First-principles data

| crystal | space group | case | theory | calculated band gap Eg [eV] |
|---|---|---|---|---|
| trigonal Sr3Ti2HfO9 | P-3m1 | - | HISS | 4.58 |
| Pb2AlTaO6 | Fm-3m | -3% biaxial strain in the (001) plane | MS2 | 2.36 |
| orthorhombic Ta3WNi2 | Fmm2 | - | DFT-HSE06 | 0.00 |
| trigonal RbPdO6Br | P312 | - | DD-RSH-CAM | 4.89 |